## m-ZrO₂, aluminum–vacancy defect pair (Al_Zr–Va_O), in its lowest form at each charge
HSE06 results
remark: not checked against measurements
relaxation volume (charge 0): -3.3 Å³